DFT results

Task: estimate the PBEsol result for Al$_{8}$LuMn$_{4}$ in No. 139.
Answer: lattice constant a 8.681 Å, lattice constant c 4.884 Å, density 5.508 g/cm³, mean distance to the nearest neighbour 2.553 Å, shortest distance from Al to its first shell of neighbours 2.507 Å and longest distance from Al to its first shell of neighbours 3.134 Å

Task: estimate the PBE result for MgZnGe4O10 in Amm2.
Answer: lattice constant a 9.908 Å, lattice constant b 3.644 Å, lattice constant c 9.842 Å, density 5.048 g/cm³ and mean distance to the nearest neighbour 1.886 Å

Q: What does PBEsol give for HfO$_{6}$Pb$_{2}$Ti in No. 123?
A: The lattice constant a is 4.035 Å, the lattice constant c is 7.985 Å, the density is 9.410 g/cm³, the mean distance to the nearest neighbour is 2.137 Å, the shortest distance from Pb to its first shell of neighbours is 2.772 Å and the longest distance from Pb to its first shell of neighbours is 2.906 Å.

Q: What does rev-vdW-DF2 give for MoReSe$_{4}$ in No. 187 (at 3 GPa)?
A: The lattice constant a is 3.251 Å, the lattice constant c is 12.53 Å, the density is 8.661 g/cm³, the mean distance to the nearest neighbour is 2.528 Å, the shortest distance from Se to its first shell of neighbours is 2.527 Å and the longest distance from Se to its first shell of neighbours is 2.530 Å.

Task: estimate the PBEsol result for Sc2In2GaN5 in R3m (-1% biaxial strain in the (0001) plane).
Answer: lattice constant a 3.157 Å, lattice constant c 38.92 Å, density 6.811 g/cm³, mean distance to the nearest neighbour 2.220 Å, shortest distance from N to its first shell of neighbours 2.161 Å and longest distance from N to its first shell of neighbours 2.307 Å

Task: estimate the PBEsol result for TaNbN2 in Pmma.
Answer: lattice constant a 5.537 Å, lattice constant b 2.951 Å, lattice constant c 5.112 Å, density 12.00 g/cm³ and mean distance to the nearest neighbour 2.193 Å

Q: What does PBE give for Nb6V3Ni3C2 in Imm2?
A: The lattice constant a is 8.173 Å, the lattice constant b is 8.201 Å and the lattice constant c is 11.60 Å.

Task: estimate the r2SCAN result for CInZr$_{2}$ MAX phase (-1% uniaxial strain along [0001]).
Answer: lattice constant a 3.369 Å, lattice constant c 14.90 Å, density 7.012 g/cm³, mean distance to the nearest neighbour 2.518 Å, shortest distance from In to its first shell of neighbours 3.162 Å and longest distance from In to its first shell of neighbours 3.369 Å
When unstrained CInZr2 (MAX phase, P63/mmc) is measured, a = 3.34, c = 14.91 Å. When unstrained CInZr2 (P63/mmc) is measured, the density is 7.1 g/cm³.